Computed values

PBEsol gives ClF2Rb in R-3m, No. 166 a bulk modulus B_0 of 22 GPa.
LDA gives rock salt CTa in Fm-3m, No. 225 a bulk modulus B_0 of 360 GPa. Experiment gives it a bulk modulus of 283 GPa (rock salt, single crystal, from measured single-crystal elastic constants).
MACE-MPA-0 (machine-learned potential) predicts that AlCHfW in R3m, No. 160 has a bulk modulus B_0 of 184 GPa.
r²SCAN predicts that vacancy-ordered double perovskite Cl6Cs2Sn in Fm-3m, No. 225 has a bulk modulus B_0 of 12 GPa.
r²SCAN predicts that wurtzite AlSb in P63mc has a bulk modulus B_0 of 56 GPa. In experiments on AlSb (F-43m), the bulk modulus is 59.2 GPa (298 K, adiabatic).
PBEsol gives Ba2PbSnO6 in Fm-3m a bulk modulus B_0 of 131 GPa.
r²SCAN predicts that rock salt InN has a bulk modulus B_0 of 186 GPa. In experiments on it, the bulk modulus is 170 GPa (rocksalt).
MACE-MPA-0+D3(BJ) (machine-learned potential) gives In2GaAlSe6 in P-6m2 a bulk modulus B_0 of 68 GPa.
MACE-MPA-0 (machine-learned potential) predicts that the barium manganese vanadium oxide Ba2MnVO6 in P4/mmm, No. 123 has a bulk modulus B_0 of 119 GPa.
PET-OMAD-S+D3(BJ) (machine-learned potential) gives Al4As6B3N in R3m, No. 160 a bulk modulus B_0 of 96 GPa.
MACE-MPA-0 (machine-learned potential) predicts that ordered InP0.5As0.5 in F-43m, No. 216 has a bulk modulus B_0 of 60 GPa.
MACE-MPA-0 (machine-learned potential) predicts that the Ni-Cu-Sn compound Ni2CuSn in Pmm2, No. 25 has a bulk modulus B_0 of 142 GPa.